Computed values

transition-state theory on PBEsol with r2SCAN+rVV10's prefactor run on a single Fe adatom at an A step (with a square microfacet) of Ag(111) (remark: the same calculation in r2SCAN+rVV10 missed its lab check on barriers) finished: step-edge diffusion hop rate per path along the lower side of the step at 25 °C = 300000 s⁻¹, step-edge diffusion hop rate per path along the lower side of the step at 100 °C = 7.9e+06 s⁻¹, step-edge diffusion hop rate per path along the lower side of the step at 250 °C = 3.3e+08 s⁻¹, step-edge diffusion hop rate per path along the lower side of the step at 400 °C = 2.6e+09 s⁻¹
transition-state theory on r2SCAN+rVV10 with RPBE's prefactor run on single Cu atom adsorbed at the B step edge (triangular microfacet) of Ni(111) (remark: this method missed its lab check on barriers) finished: step-edge diffusion hop rate per path along the lower side of the step at 25 °C = 1.2e+06 s⁻¹, step-edge diffusion hop rate per path along the lower side of the step at 100 °C = 2.1e+07 s⁻¹, step-edge diffusion hop rate per path along the lower side of the step at 250 °C = 5.7e+08 s⁻¹, step-edge diffusion hop rate per path along the lower side of the step at 400 °C = 3.5e+09 s⁻¹
transition-state theory on RPBE with PBEsol's prefactor run on single zinc adatom at an A-type step, with its square microfacet, on Rh(111) (remark: the same calculation in r2SCAN+rVV10 missed its lab check on barriers) finished: step-edge diffusion hop rate per path along the lower side of the step at 25 °C = 840000 s⁻¹, step-edge diffusion hop rate per path along the lower side of the step at 100 °C = 1.9e+07 s⁻¹, step-edge diffusion hop rate per path along the lower side of the step at 250 °C = 6.5e+08 s⁻¹, step-edge diffusion hop rate per path along the lower side of the step at 400 °C = 4.7e+09 s⁻¹
transition-state theory on PBEsol run on single chromium adatom at an A-type step, with its square microfacet, on Pt(111) (remark: the same calculation in r2SCAN+rVV10 missed its lab check on barriers) finished: step-edge diffusion hop rate per path along the lower side of the step at 25 °C = 2.7 s⁻¹, step-edge diffusion hop rate per path along the lower side of the step at 100 °C = 830 s⁻¹, step-edge diffusion hop rate per path along the lower side of the step at 250 °C = 580000 s⁻¹, step-edge diffusion hop rate per path along the lower side of the step at 400 °C = 2.2e+07 s⁻¹
transition-state theory on RPBE with r2SCAN+rVV10's prefactor run on single Ni atom adsorbed at the B step edge (triangular microfacet) of Au(111) (remark: the same calculation in r2SCAN+rVV10 missed its lab check on barriers; the adatom is metastable, as it's lower once it enters or rearranges the surface) finished: step-edge diffusion hop rate per path along the lower side of the step at 25 °C = 2.7e+07 s⁻¹, step-edge diffusion hop rate per path along the lower side of the step at 100 °C = 2.6e+08 s⁻¹, step-edge diffusion hop rate per path along the lower side of the step at 250 °C = 3.6e+09 s⁻¹, step-edge diffusion hop rate per path along the lower side of the step at 400 °C = 1.5e+10 s⁻¹